First-principles data

S4 Ta1 W1 (space group P-6m2), under +1% of biaxial strain in the (0001) plane
functional: LDA
remark: doubtful: the average over energy may be far from the value at the Fermi level itself, and can even change the other way
density of states within about 0.4 eV of the Fermi level: 0.322 states/eV per atom

ScInAl2N4 (space group I-4)
functional: r²SCAN
lattice constant a: 4.698 Å
lattice constant c: 9.068 Å